DFT results

A neutral Sr vacancy (site 1 of 2) in SrPdTe in P-6m2 (36-atom cell, from the pure elements) was studied in GGA-PBEsol, where its defect formation energy equals 3.21 eV.
Ge substituting for Sn in Cu2Sn in P4/nmm (1 in 8) was studied in r²SCAN, where its density of states within about 0.4 eV of the Fermi energy equals 0.306 states/eV per atom.
Within HSE, Nb substituting for Te in a sheet of ZrTeS4 (1 in 6) (remark: doubtful) is found to have a computed largest energy gap near the Fermi level of 1.130 eV and a computed HOMO-LUMO energy gap ΔE_HL of 1.130 eV.
Within PBEsol+SOC, MnCo2Al in Fm-3m is found to have a density of states within about 0.4 eV of the Fermi energy of 0.753 states/eV per atom, a highest spin magnetic moment among all atomic sites of 2.636 μB and a largest orbital moment magnitude on any atom of 0.016 μB.
S substituting for N (next to 4 Hf) in LaCuHf2N4 in Cmcm (1 in 16) was studied in HSE, where its substitutional energy equals 0.22 eV.
Ag2In3Bi in Fmm2, orthorhombic was studied in r²SCAN+SOC (remark: doubtful: it includes the strain energy of another functional's geometry), where its heat of formation equals 0.02 eV/atom.
Within HSEsol, a C_N center in Zr3InN in Cmcm, orthorhombic (1/6 substitution) is found to have a density of states within about 0.4 eV of the Fermi energy of 0.425 states/eV per atom.
An Au_Co center in B2 CoGa in Pm-3m, cubic (1/16 substitution) was studied in N12, where its density of states within about 0.4 eV of the Fermi energy equals 0.576 states/eV per atom, its spin polarization near the Fermi level equals 15.44 %, its net spin magnetic moment per cell equals 4.288 μB and its highest spin magnetic moment among all atomic sites equals 0.326 μB.